Calculated properties

- CpRu(CO)2CH3/HCOOH thermal ALD process for Ru on Ru(0001), doses: 10 Pa for 2 s then 100 Pa for 10 s, with 5 s purges: a mean-field microkinetic model on RPBE//rev-vdW-DF2 (worse than guessing on published processes) (remark: this model missed its lab check; the model has no sink for the precursor's carbon, so any that stays limits growth; no growth of Ru, with solid C favoured; that may be false, as this functional puts deposition too far uphill; not yet steady) net Ru growth per cycle (100 °C) 0.011 atoms/nm²
- thermal ALD of RuSi using [RuCl₂(CO)₃]2 followed by SiH₃N(CH₃)₂ on Ru/Si-terminated CsCl-type RuSi(110), doses: 10 Pa for 2 s then 100 Pa for 10 s, with 5 s purges: a mean-field microkinetic model on RPBE//rev-vdW-DF2 (worse than guessing on published processes) (remark: this model missed its lab check; growth from the precursor alone may be false; the model has no sink for the precursor's carbon, so any that stays limits growth; some by-products' volatility is assumed; saturation is unsure, as dense layers rebuild the surface; unlimited, CVD-like growth from an endless supply of gas, off the film's composition, with solid C favoured; the amount may depend on the film's assumed reach) net Ru growth per cycle (400 °C) 24 atoms/nm², net Si growth per cycle (400 °C) 36 atoms/nm²